{"formula": "InB₄Sb₅", "sg": "Cm", "case": "Si substitutional on B (site 2 of 2), 1 of 12 replaced", "xc": "r²SCAN+SOC", "electronic density of states near the Fermi level (within about 0.4 eV) [states/eV per atom]": 0.178}
{"formula": "tungsten diarsenide", "sg": "C2/m", "case": "Cl substitutional on As (8-fold site), 1 of 24 replaced", "xc": "vdW-DF-cx", "electronic density of states near the Fermi level (within about 0.4 eV) [states/eV per atom]": 0.413}